DFT results

With GGA-PBE, we obtain for Na3Ag2Cl5 (No. 12) (uniaxial strain ε = +1.5% along [001]) a cell volume per atom of 22.7 Å3/atom.